| Formula | Symmetry | System | Functional | Remark | Result |
|---|---|---|---|---|---|
| C | Fd-3m | Mg on C's site next to S on C's site, charge +1, spin 1/2, about C3v symmetry, nucleus: C with 4 C at 1.51 to 1.55 Å, 2.31 Å from the atom with the most spin, mean of 6 alike | PBEsol on HSE06 geometries | - | ¹³C isotropic hyperfine parameter a_iso 7.08 MHz; axial component b of the carbon-13 hyperfine tensor (A∥ = a + 2b) 1.27 MHz; net unpaired spin inside the atomic Voronoi polyhedron 0.010 electrons |
| 3C-SiC | F-43m | N on C's site next to a vacancy of Si, 3C polytype, charge -1, spin 1, about C3v symmetry, nucleus: C with 3 Si at 1.82 to 1.83 Å, with the most spin, mean of 3 alike | r2SCAN on HSE06 geometries | in a test radical the isotropic part was over 25% off the all-electron value | ¹³C isotropic hyperfine parameter a_iso 83.2 MHz; axial component b of the carbon-13 hyperfine tensor (A∥ = a + 2b) 23.9 MHz |